Simulation summary

| compound | symmetry | case | method | remark | activation energy for Mo-vacancy-mediated diffusion at equilibrium under Mo-rich conditions, referenced to the most stable site [eV] | equilibrium activation energy for diffusion by the Mo vacancy mechanism, relative to its most stable site (Si-rich limit) [eV] |
|---|---|---|---|---|---|---|
| Mo3Si | Pm-3n | Ag impurity, chemical potentials bounded by the elemental phases or spontaneous vacancy formation, competing compounds not considered | RPBE on r2SCAN geometries | the same calculation in r2SCAN missed its lab check; this route is in doubt | 5.27 | 3.32 |